Calculated properties

HfAl2SrO6 (space group Imm2, #44), (100) biaxial strain, ε = +2% by PET-OMat-S (machine-learned potential) -> energy relative to the unstrained cell 9.749 meV/atom, mean in-plane stress, positive in tension 7.029 GPa
Be2CaCS (space group P3m1, #156), (0001) biaxial strain, ε = +2.4% by SevenNet-l3i5 (machine-learned potential) -> energy relative to the unstrained cell 9.826 meV/atom, mean in-plane stress, positive in tension 4.786 GPa
MnCoNi6 (space group C2/m), +1% biaxial strain in the (001) plane by MEAM (force field) -> energy relative to the unstrained cell 1.942 meV/atom, mean in-plane stress, positive in tension 2.760 GPa
AlRbPBr (space group Cc, #9), (100) biaxial strain, ε = +1.5% by PBEsol -> energy relative to the unstrained cell 1.236 meV/atom, mean in-plane stress, positive in tension 0.452 GPa
Cs2AgSbI6 (cesium silver antimony iodide) (space group P4/mmm, #123), -2.25% axial strain in the [110] direction by MACE-MPA-0 (machine-learned potential) -> energy relative to the unstrained cell 1.358 meV/atom, uniaxial stress, positive in tension -0.421 GPa
SiC (space group R-3m), +1.6% uniaxial strain along [11-20] by SevenNet-l3i5 (machine-learned potential) -> energy relative to the unstrained cell 2.568 meV/atom, uniaxial stress, positive in tension 4.600 GPa
NiPd (space group P-3m1, #164), (0001) biaxial strain, ε = -2% by MACE-MPA-0 (machine-learned potential) -> energy relative to the unstrained cell 11.86 meV/atom, mean in-plane stress, positive in tension -7.548 GPa
SnGe5Se2Te4 (space group Cm, #8), -2% axial strain in the [001] direction by PBE -> energy relative to the unstrained cell 3.104 meV/atom, uniaxial stress, positive in tension -1.871 GPa
ZnGeN2 (zinc germanium nitride) (space group P2_1/c, #14), +2% strain along [100], no Poisson relaxation by PET-MAD-S 1.6 (machine-learned potential) -> energy relative to the unstrained cell 3.503 meV/atom, uniaxial stress, positive in tension 4.671 GPa
Ga2BAs3 (space group P3m1), +2% biaxial strain in the (0001) plane, other dimensions held by PBE -> energy relative to the unstrained cell 8.395 meV/atom, mean in-plane stress, positive in tension 3.206 GPa
H2CdO2, sheet, biaxial in-plane strain ε = -2% by PBEsol -> energy relative to the unstrained cell 4.422 meV/atom, mean in-plane stress, positive in tension -1.450 N/m
4H-strontium manganite (space group P6_3/mmc, #194), +2.4% axial strain in the [1-100] direction by CHGNet 0.3.0 (machine-learned potential) (remark: not the ground state) -> energy relative to the unstrained cell 2.632 meV/atom, uniaxial stress, positive in tension 2.827 GPa
In2Te3 (indium(III) telluride), sheet, biaxial in-plane strain ε = +2.25% by SevenNet-0 (machine-learned potential) -> energy relative to the unstrained cell 5.528 meV/atom, mean in-plane stress, positive in tension 1.172 N/m
BiScNa2Sb (space group P4/nmm, #129), (001) biaxial strain, ε = +1.6% by PET-OMat-S (machine-learned potential) -> energy relative to the unstrained cell 4.956 meV/atom, mean in-plane stress, positive in tension 1.476 GPa
ilmenite-type lithium niobate, (0001) biaxial strain, ε = -1.2% by PBEsol -> energy relative to the unstrained cell 3.216 meV/atom, mean in-plane stress, positive in tension -3.960 GPa
In2PAs (space group P-4m2, #115), (100) biaxial strain, ε = -1% by GFN1-xTB (tight binding) -> energy relative to the unstrained cell 1.532 meV/atom, mean in-plane stress, positive in tension -0.891 GPa
Zn3MgO4 (space group P3m1, #156), -3% axial strain in the [0001] direction by rigid-ion Morse (force field) -> energy relative to the unstrained cell 2.217 meV/atom, uniaxial stress, positive in tension -1.729 GPa
AlGa5N6 (space group Cm, #8), (001) biaxial strain, ε = +2.4% by GFN1-xTB (tight binding) -> energy relative to the unstrained cell 9.391 meV/atom, mean in-plane stress, positive in tension 4.667 GPa
MgSiN2 (space group R3m), -1.5% biaxial strain in the (0001) plane by rSCAN -> energy relative to the unstrained cell 6.743 meV/atom, mean in-plane stress, positive in tension -6.787 GPa
monoclinic nickel diphosphide, (100) biaxial strain, ε = -0.8% by LDA -> energy relative to the unstrained cell 2.616 meV/atom, mean in-plane stress, positive in tension -3.827 GPa
Li2TiSiO5 (lithium titanium silicate) (space group P4/nmm, #129), (001) biaxial strain, ε = +1.5% by rigid-ion Morse (force field) (remark: doubtful: it relaxed to a cell whose proportions differ from the given one's by over 8%) -> energy relative to the unstrained cell 3.197 meV/atom, mean in-plane stress, positive in tension 3.491 GPa
Sb2SSeI2 (space group P2_1/m, #11), -2.4% axial strain in the [001] direction by PET-MAD-S 1.6+D3(BJ) (machine-learned potential) -> energy relative to the unstrained cell 1.147 meV/atom, uniaxial stress, positive in tension -0.515 GPa
Co4GeSi3 (space group R3, #146), applied [11-20]–[0001] shear of +3.38% by PET-OMat-S (machine-learned potential) -> energy relative to the unstrained cell 3.951 meV/atom, shear stress 3.315 GPa
HgZnSSe (space group P3m1), +1.6% biaxial strain in the (0001) plane, other dimensions held by Stillinger-Weber (force field) -> energy relative to the unstrained cell 6.016 meV/atom, mean in-plane stress, positive in tension 2.473 GPa
Ni6PtFe (space group P4/mmm, #123), (001) biaxial strain, ε = +3% by PET-OMat-S (machine-learned potential) -> energy relative to the unstrained cell 13.73 meV/atom, mean in-plane stress, positive in tension 5.874 GPa
TaMo3Se8 (space group P-6m2), -1.6% biaxial strain in the (0001) plane by PBE+D3(BJ) -> energy relative to the unstrained cell 7.439 meV/atom, mean in-plane stress, positive in tension -3.643 GPa
Fe3Co (space group Cmmm), +1.5% uniaxial strain along [001], other dimensions held by MEAM (force field) -> energy relative to the unstrained cell 2.744 meV/atom, uniaxial stress, positive in tension 4.973 GPa
α-sodium molybdate, +1% strain along [001], no Poisson relaxation by PET-OMat-S (machine-learned potential) -> energy relative to the unstrained cell 0.369 meV/atom, uniaxial stress, positive in tension 0.837 GPa
Ga5P3As2 (space group R3m, #160), +1% axial strain in the [0001] direction by GFN1-xTB (tight binding) -> energy relative to the unstrained cell 0.775 meV/atom, uniaxial stress, positive in tension 1.071 GPa
SrHfMo2P6 (space group Pma2), +1% biaxial strain in the (001) plane by PET-OMAD-S (machine-learned potential) -> energy relative to the unstrained cell 2.353 meV/atom, mean in-plane stress, positive in tension 2.174 GPa
cubic BaZrO3 (space group Pm-3m), -2.4% uniaxial strain along [001] by PBEsol -> energy relative to the unstrained cell 8.533 meV/atom, uniaxial stress, positive in tension -7.802 GPa
VBi2AsO8 (space group I-4, #82), (110) biaxial strain, ε = +0.8% by PET-OMat-S (machine-learned potential) -> energy relative to the unstrained cell 1.028 meV/atom, mean in-plane stress, positive in tension 1.521 GPa